Computed values

| crystal | case | theory | remark | Nb 3d5/2 BE shift from Nb with 5 bonded Cl neighbors in NbCl5 vapor [eV] |
|---|---|---|---|---|
| hydroxylated α-Al2O3(0001), with 15.3 bridging OH per nm² | Nb atom (bonded to 5 Cl, and to O of the surface) of intact adsorbed NbCl5, coverage 0.73 per nm² | PBEsol ΔSCF on r²SCAN+rVV10 geometries | not checked against measurements; a bond of the surface opens; less sure, as electrons probably drifted into a level that the hole pulls down; less sure for a transition metal in a compound | -2.70 |